According to harmonic transition-state theory on optB88-vdW//rev-vdW-DF2, the elementary step RuCl(CO)3* + * → RuCl(CO)2* + CO* on Al-terminated RuAl(100) (remark: the same calculation in rev-vdW-DF2 missed its lab check on barriers; the saddle has no imaginary mode on a rigid slab) has a log10 of the rate constant of the forward reaction in s⁻¹ at 200 °C of 7.2, a log10 of the rate constant of the forward reaction in s⁻¹ at 300 °C of 8.2, a log10 of the rate constant of the forward reaction in s⁻¹ at 400 °C of 8.9 and a 300 °C reverse rate constant per site at unit coverages, log10(k/s⁻¹) of 5.4.